Calculated properties

Compound, Symmetry, System, Functional, Result
tetragonal CaAl2Te4, "I422, No. 97", +1% equibiaxial strain in (110), CAM-B3LYP, calculated electronic band gap 4.66 eV
Cr3Fe5, Cmmm, -1% biaxial strain in the (001) plane, MEAM (force field), "E_strain 0.985 meV per atom; average in-plane normal stress (+ tensile, − compressive) -1.399 GPa"